Calculations on AuAg$_2$ [C2/m] with r²SCAN yield a shortest distance from Ag to its first shell of neighbours of 2.876 Å and a longest distance from Ag to its first shell of neighbours of 2.945 Å.